First-principles data

[r²SCAN] Zr6CoSn2 (P-62m), Hf substituting for Zr (13-fold site), 1 in 18: substitution energy E_sub = 0.22 eV
[AM05] Cu2ZnIn2SeS4 (Cm) (remark: doubtful: it includes the strain energy of another functional's geometry): formation energy referenced to the Cm phases of Cu2ZnIn2Se5 and Cu2ZnIn2S5 = 8.232 meV atom⁻¹